Simulation summary

crystal, symmetry, functional, remark, energy of mixing from Ga2Al2As3Sb and Ga2In2As3Sb in the Cmm2 structure [meV/atom]
Ga2AlInAs3Sb, Cm, PBEsol+D3(BJ), doubtful: it includes the strain energy of another functional's geometry, 3.537